DFT results

Li2MnSiO4 [I-4] was studied in r2SCAN+U, where its calculated density equals 3.14 g/cc and its decomposition energy ΔEd (compound minus competing phases) equals 30 meV/atom. Within GGA-PBE, rhombohedral LaAlO3 [R-3c] is found to have a calculated density of 6.37 g/cc, a decomposition energy ΔEd (compound minus competing phases) of -21 meV/atom and an energy of cohesion of 6.68 eV/atom. In the lab, it shows a density of 6.51 g/cm³ (pseudocubic perovskite, single crystal, 298 K). Al(HF2)F2 [P21/c] was studied in r²SCAN, where its calculated density equals 2.73 g/cc and its energy of cohesion equals 4.68 eV/atom. CuFe3O6 [R3] was studied in r2SCAN+U, where its calculated density equals 5.46 g/cc and its decomposition energy ΔEd (compound minus competing phases) equals 21 meV/atom. perovskite GdCrO3 was studied in GGA-PBE, where its calculated density equals 7.55 g/cc, its decomposition energy ΔEd (compound minus competing phases) equals -38 meV/atom and its energy of cohesion equals 6.19 eV/atom. In experiments on it, the density is 7.662 g/cm³ (perovskite, from unit-cell volume). Ce2AlSi3 [Imm2] was studied in GGA-PBE, where its calculated density equals 5.25 g/cc, its decomposition energy ΔEd (compound minus competing phases) equals -1 meV/atom, its energy of cohesion equals 4.93 eV/atom and its density of states at the Fermi level equals 1.81 per eV per atom. Within GGA-PBE, BaMg4Ge2 [P4_2/mnm] is found to have a calculated density of 3.67 g/cc, a decomposition energy ΔEd (compound minus competing phases) of 17 meV/atom, an energy of cohesion of 2.53 eV/atom and a density of states at the Fermi level of 0.39 per eV per atom. GaAl2CrO6 [R3] was studied in r2SCAN+U, where its calculated density equals 4.96 g/cc. Within GGA-PBE, Li2SrTiSe4 [Fddd] (no spin) is found to have a calculated density of 3.80 g/cc and an energy of cohesion of 3.94 eV/atom. Within r²SCAN, ordered Ca3W0.5Mo0.5O6 [P-1] is found to have a calculated density of 4.62 g/cc, a decomposition energy ΔEd (compound minus competing phases) of 8 meV/atom and an energy of cohesion of 6.01 eV/atom. Within r²SCAN, Mo3NiB3 [Cmcm] is found to have a calculated density of 8.78 g/cc, a decomposition energy ΔEd (compound minus competing phases) of -3 meV/atom, an energy of cohesion of 6.24 eV/atom and a density of states at the Fermi level of 0.35 per eV per atom. CoTaTe2 [P3m1] was studied in r2SCAN+rVV10, where its calculated density equals 8.69 g/cc and its energy of cohesion equals 4.97 eV/atom. Within GGA-PBE, CeB4 [P4/mbm] is found to have a calculated density of 5.81 g/cc, a decomposition energy ΔEd (compound minus competing phases) of -104 meV/atom, an energy of cohesion of 6.50 eV/atom and a density of states at the Fermi level of 0.66 per eV per atom. Experiment gives CeB4 (P4/mbm) a density of 5.74 g/cm³ (theoretical density). Sr3CrO5 [Pmmn] was studied in r2SCAN+U, where its calculated density equals 5.24 g/cc, its decomposition energy ΔEd (compound minus competing phases) equals 15 meV/atom and its density of states at the Fermi level equals 0.15 per eV per atom. Within r2SCAN+U, K2NiF4-type K2FeF4 is found to have a calculated density of 3.11 g/cc and a decomposition energy ΔEd (compound minus competing phases) of -5 meV/atom. Within r2SCAN+rVV10, CuSe2Br [P21/c] is found to have a calculated density of 5.00 g/cc, a decomposition energy ΔEd (compound minus competing phases) of -23 meV/atom and an energy of cohesion of 2.99 eV/atom. CaAuSn [F-43m] was studied in r²SCAN, where its calculated density equals 7.57 g/cc, its decomposition energy ΔEd (compound minus competing phases) equals 89 meV/atom, its energy of cohesion equals 3.63 eV/atom and its density of states at the Fermi level equals 0.69 per eV per atom. ordered Sr0.5Ca0.5N [C2/m] was studied in r²SCAN, where its calculated density equals 3.25 g/cc, its decomposition energy ΔEd (compound minus competing phases) equals -7 meV/atom and its energy of cohesion equals 4.15 eV/atom. BaS3 [P-42_1m] was studied in r²SCAN, where its calculated density equals 3.85 g/cc, its decomposition energy ΔEd (compound minus competing phases) equals -28 meV/atom and its energy of cohesion equals 4.01 eV/atom. Experimentally, it has a density of 3.94 g/cm³. La2Mn2AlGe3 [I-4m2] was studied in r²SCAN, where its calculated density equals 6.19 g/cc, its decomposition energy ΔEd (compound minus competing phases) equals 23 meV/atom, its energy of cohesion equals 4.38 eV/atom and its density of states at the Fermi level equals 0.30 per eV per atom. Li6MgMoO6F2 [Fm-3m] was studied in r²SCAN, where its calculated density equals 3.70 g/cc, its decomposition energy ΔEd (compound minus competing phases) equals 13 meV/atom and its energy of cohesion equals 4.81 eV/atom. Within r2SCAN+U, La6Ni4O13 [Amm2] is found to have a calculated density of 6.84 g/cc and a decomposition energy ΔEd (compound minus competing phases) of 69 meV/atom. Within r2SCAN+rVV10, ThNbSe2Br6 [C2/m] is found to have a calculated density of 5.51 g/cc, a decomposition energy ΔEd (compound minus competing phases) of 20 meV/atom and an energy of cohesion of 4.17 eV/atom. LiBaAcTe3 [Cmcm] was studied in GGA-PBE, where its calculated density equals 5.63 g/cc, its decomposition energy ΔEd (compound minus competing phases) equals 5 meV/atom and its energy of cohesion equals 3.94 eV/atom. CrPS4 [C2/m] was studied in r2SCAN+rVV10, where its calculated density equals 2.89 g/cc, its decomposition energy ΔEd (compound minus competing phases) equals -61 meV/atom and its energy of cohesion equals 3.89 eV/atom. Measurements on CrPS4 (C2) find a density of 2.88 g/cm³ (directly measured density). Within vdW-DF-cx, SbAsP2Se6 [P1] (no spin) is found to have a calculated density of 4.91 g/cc. Within r2SCAN+rVV10, Rb2NaBiBr6 [Fm-3m] is found to have a calculated density of 4.09 g/cc, a decomposition energy ΔEd (compound minus competing phases) of 44 meV/atom and an energy of cohesion of 2.91 eV/atom. Ca2FeO4 [I4/mmm] was studied in r²SCAN, where its calculated density equals 4.07 g/cc, its energy of cohesion equals 5.43 eV/atom and its density of states at the Fermi level equals 0.111 per eV per atom. Lu3IrAu2In3 [P-62m] (no spin) was studied in r²SCAN, where its calculated density equals 12.58 g/cc, its energy of cohesion equals 4.60 eV/atom and its density of states at the Fermi level equals 0.533 per eV per atom. Within GGA-PBE, Ta4Nb2As3 [Amm2] is found to have a calculated density of 11.60 g/cc, a decomposition energy ΔEd (compound minus competing phases) of 87 meV/atom, an energy of cohesion of 6.54 eV/atom and a density of states at the Fermi level of 0.61 per eV per atom. Gd3SbO7 [Cmcm] was studied in r²SCAN, where its calculated density equals 7.77 g/cc, its decomposition energy ΔEd (compound minus competing phases) equals -62 meV/atom and its energy of cohesion equals 6.29 eV/atom. Within r²SCAN, ScVC2 [P-6m2] is found to have a calculated density of 4.67 g/cc, an energy of cohesion of 6.61 eV/atom and a density of states at the Fermi level of 0.37 per eV per atom.